Within WC, Heusler SnCuNi2 is found to have a density of states within about 0.4 eV of the Fermi energy of 0.592 states/eV per atom. Within HSE06+D3(BJ), monoclinic platinum sesquisulfide (space group C2/m) is found to have a density of states within about 0.4 eV of the Fermi energy of 0.171 states/eV per atom. A Bi dopant on a Mo site (BiMo) in cubic IrMo3 (space group Pm-3n) (1 out of 24) was studied in GGA-PBEsol, where its density of states within about 0.4 eV of the Fermi energy equals 1.051 states/eV per atom. A neutral Ag-site vacancy (VAg) (site 3 of 4) in monoclinic Cu2Ag7 (space group C2/m) (36-atom supercell) was studied in r2SCAN meta-GGA, where its density of states within about 0.4 eV of the Fermi energy equals 0.278 states/eV per atom. Within DFT-LDA, Os substituting for Fe (next to 8 Fe) in D03 Fe3Ga (space group Fm-3m) (1 in 24) is found to have a density of states within about 0.4 eV of the Fermi energy of 1.109 states/eV per atom, a spin polarization near the Fermi level of -23.26 %, a total spin magnetic moment of the cell of 46.62 μB and a largest single-site spin moment (m_max) of 2.369 μB. orthorhombic InNiZrSe3 (space group Cmcm) was studied in HISS, where its density of states within about 0.4 eV of the Fermi energy equals 0.309 states/eV per atom. Within mBEEF, a neutral Ca vacancy in CaCo2SiGe (space group I4mm) (25-atom cell) is found to have a density of states within about 0.4 eV of the Fermi energy of 0.459 states/eV per atom. Within DFT-LDA, monoclinic InNi3Au (space group C2/m) is found to have a density of states within about 0.4 eV of the Fermi energy of 1.042 states/eV per atom. A neutral Pd-site vacancy (VPd) in tetragonal CuPd2Mg (space group P4/mmm) (32-atom supercell) was studied in GGA-PBEsol, where its density of states within about 0.4 eV of the Fermi energy equals 0.289 states/eV per atom. monoclinic W3NbS7Se (space group Cm) was studied in vdW-DF-C09, where its density of states within about 0.4 eV of the Fermi energy equals 0.285 states/eV per atom. Within r2SCAN meta-GGA, Cu substituting for Au (next to 8 Au and 4 Mo) in MoNiAu2 (space group P4mm) (1 in 16) (remark: doubtful: the cells may differ in a second way, such as a distortion that only some of them made, so their differences needn't come from the stated change) is found to have a density of states within about 0.4 eV of the Fermi energy of 0.612 states/eV per atom. Within M06-SX, a neutral Pt self-interstitial (Pt_i) in tetragonal Al6PtBa (space group P4/mmm) (32-atom supercell) is found to have a density of states within about 0.4 eV of the Fermi energy of 0.214 states/eV per atom. Within HSE12s, a neutral Mg-on-Sn antisite in MgSc2Sn (space group P4/mmm) (32-atom cell) is found to have a density of states within about 0.4 eV of the Fermi energy of 0.766 states/eV per atom. Within DFT-LDA, RuPd8 (space group I4/mmm) is found to have a density of states within about 0.4 eV of the Fermi energy of 1.636 states/eV per atom, a spin polarization near the Fermi level of 0.19 % and a largest single-site spin moment (m_max) of 0.887 μB. Within HSEsol, a neutral Ti-on-Y antisite (site 1 of 2) in Y3TiGa12 (space group P4/mmm) (32-atom cell) is found to have a density of states within about 0.4 eV of the Fermi energy of 0.354 states/eV per atom. Within vdW-DF-cx, a neutral Mg-site vacancy (VMg) in tetragonal Mg4SrGe3 (space group P4/mmm) (32-atom supercell) is found to have a density of states within about 0.4 eV of the Fermi energy of 0.213 states/eV per atom. Within GGA-PBEsol, ZrPdIn5 (space group P4/mmm) is found to have a density of states within about 0.4 eV of the Fermi energy of 0.473 states/eV per atom. Within rev-vdW-DF2, ZrTiSn2S4Se4 (space group P-1) (remark: doubtful: it relaxed to a cell whose proportions differ from the given one's by over 8%) is found to have a density of states within about 0.4 eV of the Fermi energy of 0.354 states/eV per atom and a mixing enthalpy with respect to C2/m ZrSnS2Se2 and C2/m TiSnS2Se2 of 2.910 meV/atom. tetragonal AlRh2Sc3 (space group P4/mmm) was studied in r2SCAN meta-GGA, where its density of states within about 0.4 eV of the Fermi energy equals 0.455 states/eV per atom. An Y dopant on a La site (YLa) in tetragonal PtLaBN (space group P4/nmm) (1 out of 8) was studied in r2SCAN meta-GGA, where its density of states within about 0.4 eV of the Fermi energy equals 0.277 states/eV per atom. Within PBEsol+SOC, a neutral Cr-site vacancy (VCr) in rhombohedral Fe3CrNb2 (space group R-3m) (24-atom supercell) is found to have a density of states within about 0.4 eV of the Fermi energy of 1.323 states/eV per atom, a total spin magnetic moment of the cell of 8.082 μB, a largest single-site spin moment (m_max) of 1.125 μB and a largest orbital moment magnitude on any atom of 0.057 μB. A neutral Pt vacancy (site 4 of 4) in ZrTi2Pt9 (space group P4/mmm) (24-atom cell) was studied in LAK (remark: doubtful: the average over energy may be far from the value at the Fermi level itself, and can even change the other way), where its density of states within about 0.4 eV of the Fermi energy equals 0.487 states/eV per atom. Within r2SCAN meta-GGA, cubic ordered AlAs0.75P0.25 (space group Pm-3m) (remark: doubtful) is found to have a density of states within about 0.4 eV of the Fermi energy of 0.346 states/eV per atom. A neutral Pd-on-Ta antisite in TaNb6Pd (space group I4/mmm) (32-atom cell) was studied in GGA-PBEsol, where its density of states within about 0.4 eV of the Fermi energy equals 0.924 states/eV per atom.